First-principles data

Q: What does r2SCAN+rVV10 give for orthorhombic CsMnZr₆I₁₄ in Cmce, No. 64?
A: The calculated bandgap energy is 1.11 eV.

Q: What does r2SCAN+U+rVV10 give for K3Mn2SnBr9 in P-3m1?
A: The electron effective mass m* is 0.36 m_0.

Q: What does r2SCAN+U give for monoclinic Y₂NiPdO₆ in P2₁/c, No. 14?
A: The band gap pressure coefficient is 4.7 meV/GPa, the calculated band-gap deformation potential dE_g/d ln V is -0.88 eV, the calculated derivative of the smallest direct gap with respect to ln V is -1.62 eV, the logarithmic volume derivative of the magnetic moment is 0.12 and the bulk modulus is 186 GPa.

Q: What does DFT (r2SCAN) give for orthorhombic TiWRe in Cmcm, No. 63?
A: The reflectance at 450 nm is 53 %, the reflectance at 550 nm is 55 %, the reflectance at 633 nm is 58 % and the reflectance at 650 nm is 58 %.

Task: estimate the r2SCAN+rVV10 result for orthorhombic BaZr₂Se₄ in Cmcm, No. 63.
Answer: unscreened intraband plasma energy 1.63 eV, lowest unscreened intraband plasma energy over electric-field directions 0.95 eV, lowest plasmon frequency 14.37 eV, opaque-surface solar absorptance α_sol 67 %, luminous transmittance T_lum for a 10 nm thin film 53 % and width of the hyperbolic frequency range 0.23 eV

Q: What does r2SCAN+rVV10 give for monoclinic C₇H₄AgNO₂S₂ in P2₁/c, No. 14?
A: The number of electrons in occupied 2p states per N atom is 3.7, the occupied N 2p band centre relative to the VBM is -4.80 eV, the number of electrons in occupied 1s states per H atom is 0.7, the occupied H 1s band centre relative to the VBM is -6.44 eV, the number of electrons in occupied 3p states per S atom is 2.9 and the occupied S 3p band centre relative to the VBM is -4.01 eV.

Q: What does r2SCAN+rVV10 give for the 119Sn Mössbauer spectrum of Sn2SbCl7 in C2/c?
A: The Sn Mössbauer isomer shift with respect to CaSnO₃ or SnO₂ is 3.66 mm/s, the QS(Sn) is 1.81 mm/s, the electric field gradient (EFG) V_zz at tin nuclei is -21.5 ×10²¹ V/m² and the asymmetry parameter of the electric field gradient at Sn is 0.34.

Q: What does DFT (r2SCAN) give for orthorhombic Ta₅Cu in Cmmm, No. 65?
A: The imaginary part of the interband dielectric function at 3 eV is 16 and the imaginary part of the interband dielectric function at 5 eV is 14.

Task: estimate the DFT (r2SCAN) result for Zr2MoB6 in P6/mmm.
Answer: imaginary part of the interband dielectric function at 3 eV 13 and imaginary part of the interband dielectric function at 5 eV 11

Task: estimate the DFT (r2SCAN) result for KGd2AgS4 in Cmcm.
Answer: max. atomic-sphere spin moment m_s 6.96 μB and ΔE (lowest non-altermagnetic order minus lowest altermagnetic order) -3.1 meV per magnetic atom

Q: What does DFT (r2SCAN) give for Ta3WMo in P-1?
A: The elastic stiffness C44 is 70.8 GPa, the elastic stiffness C55 is 76.2 GPa, the elastic stiffness C66 is 74.7 GPa, the elastic stiffness C14 is 1.8 GPa, the elastic stiffness C15 is -6.9 GPa and the elastic stiffness C16 is -4.8 GPa.

Task: estimate the DFT (r2SCAN) result for monoclinic Ba₃Cu₄Zn₂ in C2/m, No. 12.
Answer: cell volume per atom 25.4 Å^3/atom

Task: estimate the DFT (r2SCAN) result for hexagonal ScZnGa in P6₃/mmc, No. 194.
Answer: number of electrons in occupied 3d states per Sc atom 2.0, occupied Sc 3d band centre relative to E_F -1.76 eV, number of electrons in occupied 3d states per Zn atom 9.9, occupied Zn 3d band centre relative to E_F -7.56 eV, number of electrons in occupied 4s states per Ga atom 1.3 and occupied Ga 4s band centre relative to E_F -6.84 eV

Task: estimate the DFT (r2SCAN) result for monoclinic ScZn₅ in C2/m, No. 12.
Answer: width of the hyperbolic frequency range 0.00 eV and mean ε2 over 800–2500 nm (interband only, no Drude term) 35

Q: What does r2SCAN+rVV10 give for hexagonal La₂PtSe in P6₃/mmc, No. 194?
A: The unscreened intraband plasma energy is 1.53 eV, the lowest unscreened intraband plasma energy over electric-field directions is 0.77 eV, the lowest plasmon frequency is 9.88 eV, the opaque-surface solar absorptance α_sol is 59 %, the luminous transmittance T_lum for a 10 nm thin film is 63 % and the width of the hyperbolic frequency range is 0.00 eV.

Task: estimate the r2SCAN+U result for orthorhombic LiLa₄CoO₈ in Cmmm, No. 65.
Answer: elastic stiffness C11 243 GPa, elastic stiffness C12 104 GPa, elastic stiffness C13 89.3 GPa, elastic stiffness C22 282 GPa, elastic stiffness C23 98.7 GPa and elastic stiffness C33 208 GPa